Task: estimate the r2SCAN+rVV10 result for Co substituting for Si at the coincidence interface of Si-terminated CoSi2(111) with two sheets of graphene (most stable site, one antisite atom per 1.10 nm², matched at 3:7 surface cells, rotated by 10.9°, graphene strained by 0.1% and 0.1%) (remark: an idealized interface, with no sites tried inside the graphene).
Answer: minimum Co-Si distance from the antisite atom 2.38 Å, nearest-neighbour Co-Co distance of the antisite atom 2.56 Å, Co-antisite Bader charge -0.18 e, Hirshfeld-partitioned magnetic moment of the antisite Co 0.00 μB and Voronoi volume at the Co antisite site 10.7 Å³